Calculated properties

baddeleyite (O2Zr), Hf incorporated on the Zr sublattice complexed with Sc incorporated on the Zr sublattice
functional: HSE06 hybrid DFT
remark: shallow levels aren't counted
maximum stable charge: 2 e
lowest stable charge state: -1 e

monoclinic PSrTe3 (P21/c, #14), N incorporated on the P sublattice
functional: r2SCAN+rVV10 with HSE06 band edges
unpaired electron count at charge +2: 0.00
unpaired electron count at charge +1: 1
unpaired electron count at charge 0: 0.00
unpaired electron count at charge -1: 1
unpaired electron count at charge -2: 0.00

monoclinic O8Pb2Ti3 (C2/m, #12), (31-1)-oriented surface, terminated by O over O and Ti, from the bulk band edges
functional: r2SCAN+rVV10
electron affinity χ: 3.84 eV

tetragonal Ge3V5 (I4/mcm, #140), dilute-limit Te incorporation
functional: r2SCAN meta-GGA
remark: it replaces Ge
ΔH_soln (at solute saturation): 1.54 eV
solute misfit volume: 7.4 Å³ per solute atom